Computed values

compound  space group  system  method  remark  result
clean Si0.75Ge0.25(001)-2×1, strained to the lattice of Si (−1.0%)  -  reaction SiH3CH3(g) → SiH2CH3* + H* (dissociative adsorption; SiH2CH3 goes to the Ge atom and H to the Si atom) at the two atoms of one dimer (bare Si and bare Ge), 2.36 nm² cell  transition-state theory on RPBE//r2SCAN+rVV10  r2SCAN+rVV10 missed its lab check on barriers; one random arrangement of the alloy  log10 of the rate of crossing the barrier in s⁻¹ (from the gas at 1 Torr, per free site, 400 °C) -2.0; log10 of the rate of crossing the barrier in s⁻¹ (from the gas at 1 Torr, per free site, 600 °C) -1.0; log10 of the rate of crossing the barrier in s⁻¹ (from the gas at 1 Torr, per free site, 800 °C) -0.3; log10 of the rate of crossing the barrier in s⁻¹ (from the gas at 1 Torr, per free site, 1000 °C) 0.2
an N dangling bond (backed by two Si) near the interface of Si3N4 on the polar faces of GaN  -  1.8 Å into the amorphous Si3N4 from interface 2, the N face, (000-1), of GaN against Si3N4, total charge 0, reaction: N-H → bare N + H on a nearby anion  r2SCAN  one path at one site in one model; only H's modes are counted; not checked against measurements  zero-point correction to the forward barrier (with hydrogen) -0.139 eV; zero-point correction to the forward barrier (with deuterium) -0.098 eV; zero-point correction to the reverse barrier (with hydrogen) -0.156 eV; zero-point correction to the reverse barrier (with deuterium) -0.110 eV; zero-point correction to the reaction energy (with hydrogen) 0.016 eV; zero-point correction to the reaction energy (with deuterium) 0.012 eV
amorphous In-Ga-Zn oxide (In:Ga:Zn = 1:4:1)  -  O atom (bonded to 2 In and 1 Ga; 3.01 Å from the defect) at an O vacancy (charge 0; the missing O was bonded to 1 In and 2 Ga; nearest metals Ga at 1.6 Å, Ga at 1.7 Å, In at 2.0 Å, Ga at 3.0 Å and Ga at 3.3 Å)  r2SCAN  such values missed their lab check; a learned potential made the glass  quadrupole coupling C_Q of ¹⁷O 4.33 MHz; field-gradient asymmetry η 0.58
bare amorphous Al2O3  -  reaction Al(hfac)2* + Hhfac(g) → Al(hfac)3* + H* (on O) at a top Al atom (originally bonded to 3 O), 1.11 nm² cell  RPBE//r2SCAN+rVV10  not checked against measurements; a state may be metastable; crowded by its periodic images; one patch of a glass that a learned potential made  reaction energy of the ligand's uptake 0.22 eV
beta-Si3N4  P63/m  Fe on Si's site, in the growth that favours it most, with chemical potentials relative to the elements of 0 eV for Fe and -1.6 eV for Si  r2SCAN with HSE06 band edges  not checked against measurements  formation energy with Fermi level at valence band top (charge +1) 2.86 eV; formation energy with Fermi level at valence band top (charge 0) 3.36 eV; formation energy with Fermi level at valence band top (charge -1) 4.59 eV; formation energy with Fermi level at valence band top (charge -2) 8.64 eV; formation energy with Fermi level in mid gap 1.71 eV
isolated B⁰–Mo⁰ atom pair  -  lowest-energy spin-unrestricted solution found  scalar-relativistic r2SCAN  -  expectation value of S² (1.5 Å apart) 1.06; expectation value of S² (1.6 Å apart) 3.78
aqueous conversion of [Cr(C2H7NO)(H2O)5]³⁺ (octahedral, quartet, ligand bound by 1 alcohol O, protonated at amine N) to [Cr(C2H7NO)(H2O)4]³⁺ (octahedral, quartet, ligand bound by 1 alcohol OH and 1 amine N, protonated at coordinated alcohol O)  -  balanced by liquid water; ligand, in any protonation state: ethanolamine  ωB97M-V/SMD//B3LYP-D4 with no outer waters  not checked against measurements  standard Gibbs energy change at 25 °C 1.6 kJ/mol
low quartz (SiO2)  -  vacancy on the Si sublattice next to a substitutional F impurity at the O site (VSi–FO), charge -3, atom: F with 1 Si at 1.58 Å, part of the defect  HSE06 ΔSCF on r2SCAN geometries  such values missed their lab check, which had only other elements; an unsure alignment  core-level F 1s binding-energy shift (relative to F on O's site at charge +1) -6.01 eV
a Si dangling bond (backed by three N) with P in place of the Si near the interface of SiO2 on Si3N4  -  2.0 Å into the amorphous Si3N4 from interface 1  HSE06  one site in one model; this method missed its lab check  isotropic P-31 hyperfine coupling of the atom with the most spin (charge state +1) 1606.3 MHz
Cl on O's site in amorphous In-Ga-Zn oxide (In:Ga:Zn = 4:2:3)  -  at an O site originally bonded to In at 2.05 Å, In at 2.10 Å, In at 2.11 Å  HSE06  a learned potential made the glass; not checked against measurements; one site in one model; in a larger cell the conduction band may take its electrons; includes a lasting rearrangement of the glass  transition level below conduction band (+1/-1) -0.79 eV
gaseous CrMe2  -  name: dimethylchromium  r2SCAN-D4//ωB97X-D3(BJ)  not checked against measurements  vertical ionization energy 7.90 eV; adiabatic ionization energy (the cation is rearranged) 6.74 eV; vertical electron affinity 0.22 eV; adiabatic electron affinity 0.76 eV; anion vertical detachment energy 1.80 eV
amorphous InGaZnO4 of low density (5.24 g/cm³)  -  Zn atom (bonded to 4 O; 3.49 Å from the defect) at an O vacancy holding one H (charge +1; as H on metal; the missing O was bonded to 1 In, 1 Ga and 1 Zn; nearest metals In at 2.1 Å, Zn at 2.4 Å, Ga at 3.3 Å, In at 3.5 Å and Zn at 3.7 Å)  HSE06 on r2SCAN geometries  such values missed their lab check; a learned potential made the glass; includes a lasting rearrangement of the glass  quadrupole coupling C_Q of ⁶⁷Zn 24.3 MHz
layered hexagonal (held flat) GaN with Sc on 29.2% of the cation sites  -  stress-free, one quasi-random Ga34Sc14N48 cell  r2SCAN+rVV10  not checked against measurements  energy relative to the wurtzite phase 234.9 meV per formula unit
interstitial Cl in amorphous In-Ga oxide (In:Ga = 1:5)  -  charge -1, as a chloride ion, with Cl bonded to Ga at 2.43 Å  r2SCAN  a learned potential made the glass  highest harmonic wavenumber of the defect's atoms, with the host held 223 cm-1; Bader charge of that Cl -0.72 e
isolated Co⁰–Mo⁰ atom pair  -  lowest potential curve found, separated-atom asymptote set to zero  scalar-relativistic ωB97M-V  not checked against measurements  interaction energy (0.6 Å apart) 995.8 eV; interaction energy (0.7 Å apart) 534.0 eV; interaction energy (0.8 Å apart) 296.8 eV; interaction energy (0.9 Å apart) 171.4 eV; interaction energy (1 Å apart) 101.2 eV; interaction energy (1.1 Å apart) 59.87 eV
water-solvated [Ta(C3H6NO3)(OH)4] complex  -  octahedral, singlet, ligand bound by 1 alcohol O and 1 carboxyl O, protonated at amine N; ligand, in any protonation state: L-serinate  B3LYP-D4/C-PCM with no outer waters  -  bond length from Ta to the ligand's alcohol O 1.947 Å; bond length from Ta to the ligand's carboxyl O 2.184 Å; shortest bond length from Ta to hydroxide 1.946 Å; longest bond length from Ta to hydroxide 2.048 Å
Zr(CH3NCH2) adsorbed on Si-terminated ZrSi2(021) (axes c < a < b)  -  -  rev-vdW-DF2  this method missed its lab check  formation energy (against Zr(s), CH4(g), NH3(g) and H2(g)) 0.77 eV
single Ru adatom on a pseudomorphic Pd monolayer on Ru(0001)  -  -  RPBE  the same calculation in r2SCAN+rVV10 missed its lab check on metal adatoms; the added element's arrangement is assumed  adsorption energy from the free atom (negative if bound) -2.824 eV
monoclinic HfO2  -  substitutional Ti impurity at the Hf site (TiHf), charge 0, atom: O with 3 Hf at 2.12 to 2.20 Å and 1 Ti at 2.31 Å, 2.3 Å from the defect  HSE06 ΔSCF on r2SCAN geometries  such values missed their lab check  core-level O 1s binding-energy shift (relative to the same site in the perfect crystal) -0.26 eV; core-level O 1s binding-energy shift (relative to the mean over O's sites in the perfect crystal) 0.00 eV
an isolated pair of neutral F and Mo atoms  -  lowest electronic state found, head-on collision, by centre-of-mass energy  scalar-relativistic LDA  not checked against measurements  distance of closest approach (at 1 eV) 1.389 Å; distance of closest approach (at 3 eV) 1.340 Å; distance of closest approach (at 10 eV) 1.227 Å; distance of closest approach (at 30 eV) 1.064 Å; distance of closest approach (at 100 eV) 0.845 Å; distance of closest approach (at 300 eV) 0.656 Å
hydrogen-passivated Si(111) surface with one H per outermost Si atom  -  surface Si atom (bonded to 2 Si, and to 2 O of the adsorbate; 0.5 Å above the adsorbate-free surface's top heavy atom) beside intact adsorbed RuO4, coverage 0.87 × 10¹⁴ cm⁻²  r2SCAN ΔSCF on r2SCAN+rVV10 geometries  its lab check passed, but had no case like this; at best metastable, as a reacted form is lower; a bond of the surface opens  core-level Si 2p3/2 binding energy (from the vacuum level of the adsorbate-free surface, calibrated to one measured line) 105.32 eV; core-level Si 2p3/2 binding-energy shift (relative to the substrate's own line) 1.33 eV; initial-state part of the Si 2p3/2 shift (relative to the substrate's own line) 0.82 eV; final-state (screening) part of the Si 2p3/2 shift (relative to the substrate's own line) 0.51 eV
H/Si(001)-(2×1)  -  reaction GeH2(g) + H* → GeH3* (insertion in a surface bond) at a surface Ge atom next to Ge, periodic surface cell, 2.36 nm²  r2SCAN+rVV10  not checked against measurements  activation barrier (from the adsorbed state) 0.11 eV; transition-state energy (relative to the separated reactants) -0.97 eV; reverse barrier (from an intermediate) 1.43 eV; overall barrier (largest rise from any state to a later one) 0.11 eV
polar orthorhombic (Pca21) HfO2 with Ce on 6.25% of the cation sites  -  (111) film at 0% biaxial strain, one quasi-random Hf30Ce2O64 cell, lowest unconstrained path found for polarization reversal in 32 formula units  LDA  not checked against measurements  switching barrier 54.5 meV per formula unit
AlN(0001), with NH2 on three in four of the top Al atoms and NH3 on the rest  -  Cl atom (bonded to Mo; one of 2 alike) of intact adsorbed MoO2Cl2, coverage 1.00 per nm²  r2SCAN on r2SCAN+rVV10 geometries  the slab has an unscreened polarization field; less sure, as electrons probably drifted into a level that the hole pulls down  Bader charge of Cl (with the core hole, counting its charge) 0.12 e; adsorbate's gain of Bader electrons with the core hole (which overstates the charge transfer) 0.32
a-In-Ga-O (cation ratio In:Ga = 1:2)  -  In atom (bonded to 5 O; 2.49 Å from the defect) at interstitial H (charge -1; as a hydroxyl; nearest metals Ga at 2.4 Å, In at 2.5 Å, In at 2.8 Å, Ga at 2.9 Å and Ga at 3.0 Å)  LAK on r2SCAN geometries  such values missed their lab check, which had only other elements; a learned potential made the glass; it may ionize in a larger cell; metals trap two of the electrons, and in HSE06 such forms are almost never as stable as charge +1  quadrupole coupling C_Q of ¹¹⁵In -337 MHz
a-In-Zn-O (cation ratio In:Zn = 1:1)  -  O atom (neighbours Zn at 1.98 Å (which has 5 O), Zn at 2.02 Å (4 O), Zn at 2.02 Å (4 O), In at 2.16 Å (5 O); 2.42 Å from the defect) at interstitial H (charge 0; as H on metal; nearest metals Zn at 1.7 Å, In at 2.1 Å, In at 2.4 Å, In at 3.0 Å and In at 3.3 Å)  HSE06 on r2SCAN geometries  a learned potential made the glass; the structure isn't a minimum in HSE06; this form is never the stable one in HSE06  net s spin on the atom (in its PAW sphere) 0.004 electrons; net p spin on the atom (in its PAW sphere) 0.135 electrons
Ni at the Σ9 (114)[1-10] symmetric tilt grain boundary in bcc Mo  -  substituting on the most compressed Mo site, one solute atom per 0.84 nm²  r2SCAN  this method missed its lab check  segregation energy from a substitutional site in bulk Mo (negative if bound) -1.51 eV
gaseous GeH3(NHtBu)  -  name: (tert-butylamino)germane  ωB97M-V//ωB97X-D3(BJ)  -  change in the cation's energy on relaxing from the neutral's geometry -0.56 eV
Al(CH3CH(CH3)O)Cl2 adsorbed on Al-terminated γ-TiAl(110)  -  -  rev-vdW-DF2  this method missed its lab check  adsorption energy (negative if bound) -2.61 eV; formation energy (against Al(s), CH4(g), H2O(g), HCl(g) and H2(g)) -3.30 eV
vacuum-separated ZrO2 (100) slab containing 10 cation planes and constructed from the tetragonal structure (space group P42/nmc)  -  pristine surface, indexed using lattice parameters 3.6, 3.6 and 5.2 Å  one-shot HSE06 on r2SCAN+rVV10 orbitals and geometries  this method missed its lab check; it may have no barrier to the lower form; only metastable; the k-mesh can miss a band edge  ionisation energy (from the bulk band edge, mean of both faces) 7.72 eV
AlMe2Cl adsorbed on hydroxylated rutile SnO2(110), with 4.7 terminal OH and 4.7 bridging OH per nm²  -  molecular adsorption, coverage 0.78 nm⁻²  ωB97M-V//r2SCAN+rVV10  not checked against measurements; depends on the slab's thickness; at best metastable, as a reacted form is lower in r2SCAN+rVV10; a bond of the surface opens  adsorption energy (against half a free [AlMe2Cl]2 molecule) -1.18 eV
Co(0001) whose terrace holds 7.1 Cl atoms per nm²  -  etch step *CoCl2 + *Cl → CoCl3(g) (the Co is an adatom, and takes Cl from the terrace), 0.84 nm^2 surface supercell  rev-vdW-DF2//r2SCAN+rVV10  not checked against measurements  reaction energy (to the adsorbed products, before desorption) 0.00 eV; reaction energy (to the adsorbed product in its lowest form found) -0.67 eV